{"compound": "alpha-alumina", "system": "C_Al–Ga_Al complex, C1-symmetric defect with net charge +3", "method": "HSE06 at r²SCAN's lattice", "average distance between the defect C atom and 3 neighboring O atoms [Å]": 1.291}
{"compound": "adsorbate-free Si(001)-(2×1) strained biaxially by −3.0% in the surface plane", "system": "reaction In (adatom) + Si (top layer) → In (top layer) + Si (adatom) (an adatom's exchange into the top layer), A = 2.22 nm² per surface cell", "method": "RPBE//r²SCAN+rVV10", "remark": "not checked against measurements", "E_act, greatest rise from an energy minimum to a first-order saddle point [eV]": 1.56, "reverse activation energy, taken as the largest rise from a minimum to a saddle point [eV]": 0.46}
{"compound": "CH3CH(CH2)NC(CH2)NCH(CH3)CH3* dissociation to CH3CH(CH3)NC(CH2)NCH(CH2)CH2* and H* on NiSi(010) with mixed Ni/Si termination (indexed with b < a < c)", "method": "harmonic transition-state theory on optB88-vdW//rev-vdW-DF2", "remark": "the same calculation in rev-vdW-DF2 missed its lab check on barriers", "log10 of the reverse rate constant in s⁻¹ at 300 °C, per site at unit coverages": 7.4}
{"compound": "tetragonal MgZnSe2", "space_group": "P-4m2, No. 115", "system": "Sb_Zn defect, alloy with an ordered atomic arrangement", "method": "r²SCAN+rVV10", "Bader charge on Sb for defect charge state q = +2 [e]": 1.09, "Bader charge on Sb for defect charge state q = +1 [e]": 1.03, "Bader charge on Sb for defect charge state q = 0 [e]": 0.66, "Bader charge on Sb for defect charge state q = -1 [e]": 0.19}